Calculated properties

compound	symmetry	case	functional	computed band-gap energy [eV]
RaI4	P-1	(100) surface, 5.8 Å film	DFT-PBEsol	1.98